{"formula": "VNb2ZrSi4", "sg": "Pmmm", "case": "at 12 GPa", "xc": "r²SCAN", "lattice constant a [Å]": 3.516, "lattice constant b [Å]": 4.445, "lattice constant c [Å]": 7.462, "density [g/cm³]": 6.270, "mean distance to the nearest neighbour [Å]": 2.550, "mean distance from the Zr site to its 12 nearest neighbours [Å]": 2.762}